Simulation summary

- glassy Ga2O3, O atom (bonded to 4 Ga; 2.20 Å from the defect) at an O vacancy holding one H (charge -1; as H on metal; the missing O was bonded to 3 Ga; nearest metals Ga at 1.8 Å, Ga at 1.9 Å, Ga at 2.4 Å, Ga at 3.3 Å and Ga at 3.6 Å): r2SCAN (remark: not checked against measurements; a learned potential made the glass; metals trap two of the electrons, and in HSE06 such forms are almost never as stable as charge +1; without the cell's charged background, about 0.2 eV higher per unit of positive charge; with the core hole its sign may differ) initial-state O 1s core-level binding energy shift relative to the O average in the defect-free film 0.38 eV, O 1s binding energy shift in the initial-state approximation, relative to the same atom without the defect 0.56 eV
- ZnInGaO4 (indium gallium zinc oxide) (space group R3m), Ta incorporated on the Ga sublattice, ordered model, q = +2, n_def = 1×10²⁰ cm⁻³, without phonon-carrier scattering: r2SCAN + T-matrix and Boltzmann transport (remark: this method missed its lab check on dopants that give free carriers; the real, disordered material conducts heat much less well) average defect scattering rate of 0.5 THz phonons from mass contrast alone 0.015 ns⁻¹, average defect scattering rate of 1 THz phonons from mass contrast alone 0.26 ns⁻¹, average defect scattering rate of 1.5 THz phonons from mass contrast alone 1.7 ns⁻¹, average defect scattering rate of 2 THz phonons from mass contrast alone 6.7 ns⁻¹, average defect scattering rate of 3 THz phonons from mass contrast alone 15 ns⁻¹, average defect scattering rate of 4 THz phonons from mass contrast alone 45 ns⁻¹
- non-crystalline Si3N4 with 4.3 surface NH2 and 4.3 surface NH per square nanometer, reaction N-H* + Ru(EtCp)2 → N-Ru(EtCp)* + EtCpH (Ru(EtCp)2 = bis(ethylcyclopentadienyl)ruthenium) at a full inhibitor layer of benzotriazole (bound by benzotriazole + NH2* → C6H4N3* + NH3; 3.4 per nm²), less one molecule per cell,, 1.16 nm² of surface per supercell: r2SCAN+rVV10 (remark: one patch of a glass that a learned potential made; the slab has a lower form) Bader charge on the reacting N atom in the transition state -1.65 e, Bader charge on the reacting H atom in the transition state 0.32 e, Bader charge on the reacting Ru atom in the transition state 0.80 e, Bader charge on the reacting C atom in the transition state -0.16 e
- h-boron nitride (space group P63/mmc), interstitial Pt atom: DD-RSH-CAM Pt–N nearest-neighbour bond length for charge +2 2.34 Å, Pt–N nearest-neighbour bond length for charge +1 2.09 Å, Pt–N nearest-neighbour bond length for charge 0 2.08 Å, Pt–B nearest-neighbour bond length for charge -2 2.12 Å
- gaseous AlMe(OSiMe3), name: methyl(trimethylsiloxo)aluminium: ωB97M-V//ωB97X-D3(BJ) energy of the rearranged cation relative to the cation at the neutral geometry -1.07 eV, energy change of the anion on relaxation from the neutral geometry -0.30 eV
- clean W(110) surface, reaction HfCl4 → HfCl3* + Cl* at a full inhibitor layer of 1,3-dimethylimidazol-2-ylidene (bound by IMe → C5H7N2* + ½ H2; 3.4 per nm²), less one molecule per cell,, at a gas pressure of 10 Pa, in a 1.48 nm² simulation cell: transition-state theory on rev-vdW-DF2//r2SCAN+rVV10 (remark: not checked against measurements; with estimated vibrations) log10(net TOF / s⁻¹) at 150 °C, without competing reactions 4.2, log10(net TOF / s⁻¹) at 250 °C, without competing reactions 4.1, log10(net TOF / s⁻¹) at 350 °C, without competing reactions 3.4
- SiFI2 adsorbed on the Co/Si-terminated CoSi(100) surface: RPBE//rev-vdW-DF2 (remark: the same calculation in rev-vdW-DF2 missed its lab check; some starts fell apart, so it may be short-lived) formation energy w.r.t. HF(g) + SiH4(g) + HI(g) + H2(g) -3.54 eV
- gaseous CuHF, name: fluorohydridocopper: ωB97X-D3(BJ) E_ZPE 0.223 eV